First-principles data

vdW-DF-cx predicts that Na2PtSe2 in No. 36 has a volume of 22.6 Å³/atom.
GGA-PBE gives Fe2CuBe3 in No. 194 a formation energy of -0.13 eV/atom.